[r2SCAN+rVV10] slab model of the orthorhombic Pca21 ZrO2 (111) surface (free-standing, 4 cation layers), polar axis [001], positive face: F⁻ added, negative face: O → F, 1 each per 46 Å² (remark: not checked against measurements): effective CN in cation plane 1, counted from the surface toward which the polarization points = 5.8, effective CN in cation plane 2, counted from the surface toward which the polarization points = 6.7, effective CN in cation plane 3, counted from the surface toward which the polarization points = 6.7, effective CN in cation plane 4, counted from the surface toward which the polarization points = 5.8